Simulation summary

hexagonal PtSi (platinum monosilicide) (space group P6₃/mmc) by HSE -> density of states within about 0.2 eV of the Fermi level 0.266 states/eV per atom, mean Fermi velocity 12.03 10⁵ m/s
rhombohedral ordered Ge₁.₅Si₁.₅C₂ (space group R3m), 4 GPa by DFT-LDA -> density of states within about 0.2 eV of the Fermi level 0.212 states/eV per atom
TiIr5 (space group F-43m), on the lattice of TiCo5 by HSEsol -> density of states within about 0.2 eV of the Fermi level 0.588 states/eV per atom
Sc3AgZn2 (space group P-3m1) by GGA-PBEsol -> density of states within about 0.2 eV of the Fermi level 0.914 states/eV per atom
tetragonal MgScAl₆ intermetallic (space group P4/mmm) by GGA-PBEsol -> density of states within about 0.2 eV of the Fermi level 0.408 states/eV per atom, shear modulus (Hill average) 52.53 GPa, Young's modulus (Hill average) 129.5 GPa, elastic constant C11 151.7 GPa, elastic constant C12 42.28 GPa, elastic constant C13 47.40 GPa
tetragonal zinc tin magnesium selenide (Zn₂SnMg₂Se₅) (space group I4mm) by GGA-PBEsol -> density of states within about 0.2 eV of the Fermi level 0.168 states/eV per atom
CaMgNi4 (space group F-43m) by GGA-PBEsol -> density of states within about 0.2 eV of the Fermi level 1.078 states/eV per atom
tetragonal Zr₅In₂Pb intermetallic (space group I4/mmm) by vdW-DF-cx -> density of states within about 0.2 eV of the Fermi level 0.899 states/eV per atom
tetragonal diplatinum silicide by r²SCAN -> density of states within about 0.2 eV of the Fermi level 0.236 states/eV per atom, mean Fermi velocity 11.14 10⁵ m/s
tetragonal Hf₂Pt₂Co₂ZnGa (space group P4̄m2), uniaxial [110] strain of +1.5% by GGA-PBEsol -> density of states within about 0.2 eV of the Fermi level 0.608 states/eV per atom, spin polarisation near the Fermi level -13.82 %, largest spin moment on one atom 0.912 μB, energy relative to the unstrained cell -1.137 meV/atom, uniaxial stress, positive in tension -1.378 GPa
ZnBi2 (space group P-3m1), +3.6% shear strain between [1-100] and [0001] by r²SCAN (remark: doubtful: the cells may differ in a second way, such as a distortion that only some of them made, so their differences needn't come from the stated change) -> density of states within about 0.2 eV of the Fermi level 0.364 states/eV per atom
monoclinic Ni₆Ga₂Al intermetallic (space group C2/m) by r²SCAN -> density of states within about 0.2 eV of the Fermi level 0.765 states/eV per atom